Computed values

compound, space group, theory, remark, magnetic moment [μB per atom]
InHg₃AgTeS₄, "P1, No. 1", r2SCAN+rVV10, -, 0.00
Ti₂CaBaO₆, "Pmc2₁, No. 26", r2SCAN, -, 0.00
ordered GaSe₀.₂₅S₀.₇₅, "P6₃/mmc, No. 194", r2SCAN+rVV10, -, 0.00
MgSiO₃ post-perovskite, -, r2SCAN, -, 0.00
GdAsO₃, "Pnma, No. 62", r2SCAN, the magnetic order is undecided, 0.00
ZnAlAsSe, R3m, HSE06+D3, -, 0.00
Ca3MgSb3, R3c, r2SCAN, -, 0.00
Co₄Fe₅, "I4/mmm, No. 139", r2SCAN, -, 2.44
YGdRb₂O₄, "P2/m, No. 10", r2SCAN+rVV10, -, 0.00
RuSn₂SrBa₃O₁₀, "Cmc2₁, No. 36", r2SCAN, -, 0.00
AsTe₃, "P1, No. 1", r2SCAN+rVV10, -, 0.00
Ni₅TaTeSe, "Cmmm, No. 65", r2SCAN+rVV10, -, 0.00